Calculated properties

When Sr(OH)2·H2O in Pmc21 is calculated with r²SCAN+rVV10, the bulk modulus is 54 GPa.
We ran r²SCAN+U on AgNi(O2)2 in P-1 and found that its elastic constant (C24) is -4.8 GPa, its elastic constant (C25) is -4.0 GPa, its elastic constant (C26) is -5.4 GPa, its elastic constant (C34) is -3.1 GPa, its elastic constant (C35) is 1.7 GPa and its elastic constant (C36) is 4.3 GPa.
We ran r²SCAN shifted to the HSE06 gap on CaZrGe2O7 in C2 and found that its refractive index at long wavelengths is 1.79, its electronic permittivity is 3.22, its refractive index at 589 nm is 1.82, its birefringence at long wavelengths is 0.036, its birefringence at 589 nm is 0.037 and its Abbe number is 47.
When Zr3NbRu2 in P4/mmm is calculated with DFT (r2SCAN), the interband ε2 (0.5 eV) is 69, the interband ε2 (0.75 eV) is 42, the interband ε2 (1 eV) is 38, the interband ε2 (1.25 eV) is 37, the interband ε2 (1.5 eV) is 27 and the interband ε2 (2 eV) is 25.
When MgZn2S3 in Imm2 is calculated with DFT (r2SCAN), the mean electron mass is 0.23 m_e.
When NiAs2O6 in P-31m is calculated with r²SCAN+U, the electrons per atom (filled shells, O 2p) is 5.0 and the band centre from the valence band top (filled shells, O 2p) is -3.03 eV.
We ran DFT (r2SCAN) on La2CuAg in Amm2 and found that its nearest neighbours (Cu–Ag) is 2.83 Å, its nearest neighbours (La–Ag) is 3.10 Å and its nearest neighbours (La–Cu) is 3.11 Å.
We ran DFT (r2SCAN) on Li2ScInO4 in P2/m and found that its electrons per atom (filled shells, O 2p) is 5.1 and its band centre from the valence band top (filled shells, O 2p) is -1.61 eV.
When Y2Rh3PdGa4 in P-4m2 is calculated with DFT (r2SCAN), the interband ε2 (0.5 eV) is 98, the interband ε2 (0.75 eV) is 55, the interband ε2 (1 eV) is 38, the interband ε2 (1.25 eV) is 26, the interband ε2 (1.5 eV) is 19 and the interband ε2 (2 eV) is 13.
We ran DFT (r2SCAN) on TaRu5Ga4 in P4/mmm and found that its net moment is 0.03 μB/atom.
When La2Rh3IrGa4 in P-4m2 is calculated with DFT (r2SCAN), the states at the Fermi level is 0.44 per eV per atom.
We ran r²SCAN+rVV10 on RbLiSiAs2 in C2/m and found that its quadrupole coupling size (Li) is 0.079 MHz, its highest NQR line (Li) is 0.040 MHz, its field gradient Vzz (Si) is -0.44 ×10²¹ V/m² and its field gradient's asymmetry (Si) is 0.12.
We ran r²SCAN+U on Li3MnTaO6 in C2 and found that its nearest neighbours (Mn–O) is 1.89 Å, its nearest neighbours (Li–O) is 1.94 Å and its nearest neighbours (Ta–O) is 1.98 Å.
We ran r²SCAN+rVV10 on Rb2Np2S5 in Cmce and found that its energy of formation is -1.74 eV/atom.
When YFe6Sn6 in P6/mmm is calculated with DFT (r2SCAN), the mean interband ε2 from 800 to 2500 nm is 36.
When Hf4CuC2 in Cmcm is calculated with DFT (r2SCAN), the plasma frequency is 2.84 eV, the rms Fermi velocity is 3.37 ×10⁵ m/s, the resistivity times mean free path is 22.3 ×10⁻¹⁶ Ω m², the lowest plasma frequency is 2.06 eV, the highest plasma frequency is 3.89 eV and the resistivity times mean free path along best axis is 12.7 ×10⁻¹⁶ Ω m².